Computed values

According to rigid-ion Morse (force field), ordered Si0.25Ge0.75O2 in Immm has a mixing energy relative to SiO2 and GeO2 in the P42/mnm structure of 12.64 meV/atom.